First-principles data

| compound | space group | system | theory | remark | result |
|---|---|---|---|---|---|
| Si2N2O | Cmc21 | Co on Si's site, net spin 5 μB at charge 0 and 4 μB at charge -1 | HSE06 + one-dimensional multiphonon theory | other routes probably dominate; such values missed their lab check badly, and real capture can be far faster | direct multiphonon hole capture cross-section at room temperature, charge state -1 1.5e-16 cm²; direct multiphonon hole capture cross-section at 150 K, charge state -1 2.3e-16 cm²; direct multiphonon hole capture cross-section at 450 K, charge state -1 1.3e-16 cm²; hole trapping coefficient at room temperature via direct multiphonon emission, trap charge state -1 prior to capture 1.1e-09 cm³/s; activation energy of the hole capture cross section near 300 K for charge state -1 -0.01 eV |
| wurtzite GaN | P63mc | Mg on Ga's site next to Zn on Ga's site, net spin 1 μB at charge -1 and 0 μB at charge -2 | HSE06 + one-dimensional multiphonon theory | the pair isn't bound at some charges; from an extrapolated curve; other routes probably dominate; such values missed their lab check badly, and real capture can be far faster | direct multiphonon hole capture cross-section at room temperature, charge state -2 8e-15 cm²; direct multiphonon hole capture cross-section at 150 K, charge state -2 9.6e-15 cm²; direct multiphonon hole capture cross-section at 450 K, charge state -2 1e-14 cm²; hole trapping coefficient at room temperature via direct multiphonon emission, trap charge state -2 prior to capture 8.1e-08 cm³/s; activation energy of the hole capture cross section near 300 K for charge state -2 0.01 eV |
| beta-trisilicon tetranitride | - | (Si(N)–Al(Si)) defect complex, 3-fold Si-coordinated N site, mean distance 1.73 Å, total magnetic moment 1 μB for q = +3 and 0 μB for q = +2, metastable configuration for q = +3 | DD-r2SCAN + one-dimensional multiphonon theory with HSE06 coupling | it has rearranged away from the named sites; one charge is never the lowest (negative U); the repulsion is overstated; such values missed their lab check badly, and real capture can be far faster | direct multiphonon hole capture cross-section at room temperature, charge state +2 2.7e-24 cm² |
| Si (elemental silicon) | - | (Li(i)–Au(Si)) defect complex, spin-polarized, total moment 2 μB at charge state 0 and 1 μB at charge state -1 | HISS + one-dimensional multiphonon theory with HSE06 coupling | the spin is unsure; the carrier changes its orbital on the way; from an extrapolated curve; such values missed their lab check badly, and real capture can be far faster | electron capture cross section by direct multiphonon emission at room temperature for the defect in charge state 0 3.1e-20 cm² |
| monoclinic hafnium(IV) oxide | No. 14 | (N(i)–Ti(Hf)) defect complex, net magnetization 0 μB (q = +1), 1 μB (q = 0), metastable geometry for q = +1 | DD-r2SCAN + one-dimensional multiphonon theory with HSE06 coupling | a lower electronic state was found; one charge is never the lowest (negative U); the host also self-traps holes; depends on where the coupling is taken; such values missed their lab check badly, and real capture can be far faster | direct multiphonon hole capture cross-section at room temperature, charge state 0 5.5e-16 cm² |
| ordered Hf0.5Zr0.5O2 | No. 7 | (Vac(O)–Sc(Hf)) defect complex, O site, 2 Hf + 1 Zr neighbours at a mean 2.11 Å, net moment 1 μB at charge 0 and 0 μB at charge -1, metastable form at charge -1 | r2SCAN + one-dimensional multiphonon theory with HSE06 coupling | depends on where the coupling is taken; such values missed their lab check badly, and real capture can be far faster | electron capture cross section by direct multiphonon emission at room temperature for the defect in charge state 0 2e-14 cm² |
| AlN (aluminium nitride) | - | (Vac(N)–Hf(Al)) defect complex, spin-polarized, total moment 1 μB at charge state -1 and 0 μB at charge state -2 | r2SCAN + one-dimensional multiphonon theory with HSE06 coupling | other routes probably dominate; such values missed their lab check badly, and real capture can be far faster | electron capture cross section by direct multiphonon emission at room temperature for the defect in charge state -1 4.1e-21 cm² |
| rutile SnO2 | P42/mnm | N on O's site, net spin 2 μB at charge +3 and 1 μB at charge +2 | r2SCAN + one-dimensional multiphonon theory with HSE06 coupling | it has rearranged away from the named sites; one charge is never the lowest (negative U); one charge would lose its carrier to a band; from an extrapolated curve; other routes probably dominate; depends on where the coupling is taken; such values missed their lab check badly, and real capture can be far faster | electron capture cross section by direct multiphonon emission at room temperature for the defect in charge state +3 8.6e-15 cm² |